Compound & System & Functional & ZPE [eV] \\
\hline
gaseous HfOBr2⁻ & doublet, anion of: dibromooxohafnium & ωB97X-D3(BJ) & 0.099 \\